{"formula": "copper", "sg": "Fm3̄m", "case": "unsupported (111) film with a thickness of 1.86 nm, made, 9 atomic layers thick, [101̄] transport at 300 K, states projected onto atom-centered spheres", "xc": "r²SCAN", "share of the ballistic conductance (layer 1 from the top) [%]": 11.6, "share of the ballistic conductance (layer 2 from the top) [%]": 10.7, "share of the ballistic conductance (layer 3 from the top) [%]": 11.1, "share of the ballistic conductance (layer 4 from the top) [%]": 11.0, "share of the ballistic conductance (layer 5 from the top) [%]": 11.0}
{"formula": "cobalt disilicide", "sg": "Fm3̄m", "case": "unsupported (111) film with a thickness of 3.07 nm, made, 30 atomic layers, Si termination top and bottom, bulk-truncated d_12(Si–Co) = 0.77 Å, ordered N adatoms (8.2 nm⁻²) on the top face only, 300 K, I ∥ [101̄], site-projected within atomic spheres", "xc": "r²SCAN", "remark": "the adsorbed layer is unstable against desorbing as molecules", "share of the ballistic conductance (layer 30 from the top, Si) [%]": 1.9}
{"formula": "TaAs", "sg": "I41md", "case": "free-standing 1.72 nm thick (100) film, 10 atomic layers, 300 K, current along [010], by projection on atomic spheres", "xc": "r²SCAN", "remark": "very sensitive to the Fermi level", "share of the ballistic conductance (layer 1 from the top, Ta/As) [%]": 13.7, "share of the ballistic conductance (layer 2 from the top, Ta/As) [%]": 10.4, "share of the ballistic conductance (layer 3 from the top, Ta/As) [%]": 10.9, "share of the ballistic conductance (layer 4 from the top, Ta/As) [%]": 7.1, "share of the ballistic conductance (layer 5 from the top, Ta/As) [%]": 8.0}
{"formula": "osmium", "sg": "P6₃/mmc", "case": "unsupported (0001) film with a thickness of 0.86 nm, made, 4 atomic layers thick, [112̄0] transport at 300 K, states projected onto atom-centered spheres", "xc": "r²SCAN", "share of the ballistic conductance (layer 1 from the top) [%]": 30.5, "share of the ballistic conductance (layer 2 from the top) [%]": 19.5}
{"formula": "molybdenum monophosphide", "sg": "P6̄m2", "case": "unsupported (101̄0) film with a thickness of 3.08 nm, made, asymmetric slab of 22 atomic layers, P-terminated top surface, T = 300 K, transport along [0001], projected onto atomic spheres", "xc": "r²SCAN", "share of the ballistic conductance (layer 7 from the top, P) [%]": 0.7, "share of the ballistic conductance (layer 8 from the top, Mo) [%]": 7.9, "share of the ballistic conductance (layer 9 from the top, P) [%]": 0.7, "share of the ballistic conductance (layer 10 from the top, Mo) [%]": 7.5, "share of the ballistic conductance (layer 11 from the top, P) [%]": 0.7, "share of the ballistic conductance (layer 12 from the top, Mo) [%]": 7.7}
{"formula": "moly disilicide", "sg": "I4/mmm", "case": "unsupported (110) film with a thickness of 1.81 nm, made, 8 atomic layers thick, top surface covered by an ordered oxygen overlayer at 5.6 atoms nm⁻², T = 300 K, current ∥ [11̄1̄], from atomic-sphere projections", "xc": "r²SCAN", "share of the ballistic conductance (layer 6 from the top, Mo/Si) [%]": 6.2, "share of the ballistic conductance (layer 7 from the top, Mo/Si) [%]": 7.4, "share of the ballistic conductance (layer 8 from the top, Mo/Si) [%]": 38.5}
{"formula": "tungsten silicide", "sg": "I4/mmm", "case": "unsupported (001) film with a thickness of 1.17 nm, made, 9-atomic-layer slab, Si-terminated on both sides, unrelaxed spacing of 1.29 Å to the subsurface W layer, T = 300 K, transport along [010], projected onto atomic spheres", "xc": "r²SCAN", "share of the ballistic conductance (layer 1 from the top, Si) [%]": 8.9, "share of the ballistic conductance (layer 2 from the top, W) [%]": 28.9, "share of the ballistic conductance (layer 3 from the top, Si) [%]": 0.9, "share of the ballistic conductance (layer 4 from the top, Si) [%]": 2.0, "share of the ballistic conductance (layer 5 from the top, W) [%]": 18.6}
{"formula": "nickel monosilicide", "sg": "Pnma", "case": "unsupported (001) film with a thickness of 0.84 nm, made, 12 atomic layers, Si termination top and bottom, bulk-truncated d_12(Si–Ni) = 0.59 Å, ordered Cl adatoms (5.9 nm⁻²) on the top face only, 300 K, I ∥ [010], site-projected within atomic spheres", "xc": "r²SCAN", "share of the ballistic conductance (on the adsorbed Cl) [%]": 1.9, "share of the ballistic conductance (layer 1 from the top, Si) [%]": 3.3, "share of the ballistic conductance (layer 2 from the top, Ni) [%]": 15.3, "share of the ballistic conductance (layer 3 from the top, Ni) [%]": 9.7, "share of the ballistic conductance (layer 4 from the top, Si) [%]": 3.1, "share of the ballistic conductance (layer 5 from the top, Si) [%]": 3.4}
{"formula": "Al", "sg": "Fm-3m", "case": "free-standing 0.76 nm diameter [110] nanowire, 8 atoms per repeat, 300 K, current along the wire, by projection on atomic spheres", "xc": "r²SCAN", "remark": "another spin state competes", "share of the ballistic conductance (on the undercoordinated atoms) [%]": 91.0}
{"formula": "iridium", "sg": "Fm3̄m", "case": "unsupported (100) film with a thickness of 3.08 nm, made, 16 atomic layers thick, [011] transport at 300 K, states projected onto atom-centered spheres", "xc": "r²SCAN", "share of the ballistic conductance (layer 7 from the top) [%]": 6.3, "share of the ballistic conductance (layer 8 from the top) [%]": 6.2}
{"formula": "cobalt monosilicide", "sg": "P2₁3", "case": "unsupported Ø 0.59 nm nanowire with [111] axial orientation, made, 20 atoms/cell, cell formula Co₁₀Si₁₀, 300 K, I ∥ wire axis, site-projected within atomic spheres", "xc": "r²SCAN", "remark": "a lower magnetic state may have been missed; magnetic here, unlike the bulk, perhaps spuriously", "share of the ballistic conductance (on the undercoordinated atoms) [%]": 95.0}
{"formula": "elemental ruthenium", "sg": "P6₃/mmc", "case": "unsupported (101̄0) film with a thickness of 0.7 nm, made, 6 atomic planes, Ru termination top and bottom with bulk-truncated d_12 = 0.78 Å, ordered N adsorption on the top side, coverage 8.7 atoms/nm², 300 K, I ∥ [12̄10], site-projected within atomic spheres", "xc": "r²SCAN", "remark": "magnetic here, unlike the bulk, perhaps spuriously; functionals differ widely on its moments", "share of the ballistic conductance (layer 6 from the top) [%]": 18.5}